Calculated properties

Task: estimate the r2SCAN+D3(BJ) result for bismuth incorporated on the tellurium sublattice (Bi_{Te}) (next to 1 Mo and 2 Nb) in NbMo3Se6Te2 (P1) (1 in every 4 substituted).
Answer: cell parameter a 3.324 angstrom, lattice parameter b 5.841 angstrom, c lattice constant 14.13 angstrom, average distance from the dopant site to its 3 nearest neighbors 2.970 angstrom and per-atom volume change ΔV/V0 0.382 %

Q: What does r²SCAN give for tin incorporated on the gallium sublattice (Sn_{Ga}) in Mg2AgGaTe4 (I-42m) (1 in every 4 substituted)?
A: The cell parameter a is 6.460 angstrom, the c lattice constant is 12.60 angstrom, the average distance from the dopant site to its 4 nearest neighbors is 2.911 angstrom and the per-atom volume change ΔV/V0 is 2.016 %.

Task: estimate the r²SCAN result for gold incorporated on the silver sublattice (Au_{Ag}) in ScPd9Ag2 (P4/mmm) (1 in every 8 substituted).
Answer: cell parameter a 3.964 angstrom, c lattice constant 11.87 angstrom, average distance from the dopant site to its 12 nearest neighbors 2.804 angstrom and per-atom volume change ΔV/V0 0.030 %

Task: estimate the r²SCAN result for CsCl-type FeAl.
Answer: cell parameter a 2.851 angstrom
Measurements on it find a = 2.91 Å (B2).

Task: estimate the r²SCAN result for vanadium incorporated on the selenium sublattice in Li4SeO5 (C2/c) (1 in every 4 substituted).
Answer: cell parameter a 8.667 angstrom, lattice parameter b 5.810 angstrom, c lattice constant 7.729 angstrom, average distance from the dopant site to its 5 nearest neighbors 1.801 angstrom and per-atom volume change ΔV/V0 0.611 %

Q: What does r²SCAN give for HgS (P42/mnm)?
A: The cell parameter a is 7.199 angstrom and the c lattice constant is 4.220 angstrom.

Task: estimate the r²SCAN result for tin incorporated on the indium sublattice (Sn_{In}) in Hf3Fe2In3 (P31m) (1 in every 9 substituted).
Answer: cell parameter a 7.251 angstrom, c lattice constant 3.235 angstrom, average distance from the dopant site to its 12 nearest neighbors 3.038 angstrom and per-atom volume change ΔV/V0 0.004 %

Q: What does r²SCAN give for chromium incorporated on the manganese sublattice (Cr_{Mn}) in Cu2Sb-type MnAlGe (1 in every 8 substituted)?
A: The cell parameter a is 3.861 angstrom, the c lattice constant is 5.972 angstrom, the average distance from the dopant site to its 12 nearest neighbors is 2.643 angstrom and the per-atom volume change ΔV/V0 is 0.057 %.

Q: What does GGA-PBEsol give for a freestanding sheet of AgSbGa2S5?
A: The cell parameter a is 3.779 angstrom and the vertical height h between the lowest and highest atoms is 12.55 angstrom.

Q: What does GGA-PBEsol give for a freestanding sheet of TiV2Se6?
A: The cell parameter a is 3.333 angstrom, the lattice parameter b is 17.33 angstrom and the vertical height h between the lowest and highest atoms is 3.184 angstrom.

Task: estimate the r²SCAN result for CaLaPt4In2 (P-6m2).
Answer: cell parameter a 4.604 angstrom, c lattice constant 9.227 angstrom, density ρ 11.65 g/cm3, avg. NN distance rNN 2.837 angstrom and shortest interatomic contact 2.744 angstrom

Task: estimate the r²SCAN result for titanium incorporated on the copper sublattice (Ti_{Cu}) in roquesite (CuInS2) (25% Ti doping).
Answer: cell parameter a 5.628 angstrom, c lattice constant 11.29 angstrom, average distance from the dopant site to its 4 nearest neighbors 2.428 angstrom and per-atom volume change ΔV/V0 5.393 %

Q: What does r²SCAN give for indium incorporated on the niobium sublattice (In_{Nb}) in NbS (P-3m1) (1 in every 18 substituted)?
A: The cell parameter a is 3.334 angstrom, the c lattice constant is 6.662 angstrom, the average distance from the dopant site to its 6 nearest neighbors is 2.652 angstrom and the per-atom volume change ΔV/V0 is 2.743 %.

Q: What does r²SCAN give for Ba3GaO5 (I4/mcm)?
A: The cell parameter a is 7.223 angstrom and the c lattice constant is 11.86 angstrom.

Task: estimate the r²SCAN result for trirutile Li2GeF6.
Answer: cell parameter a 4.559 angstrom and c lattice constant 8.757 angstrom

Q: What does r²SCAN give for W substituting for Hf in ScHfPt4In2 (P-6m2) (1 in 4)?
A: The cell parameter a is 4.463 angstrom, the c lattice constant is 8.538 angstrom, the average distance from the dopant site to its 8 nearest neighbors is 2.834 angstrom and the per-atom volume change ΔV/V0 is -0.972 %.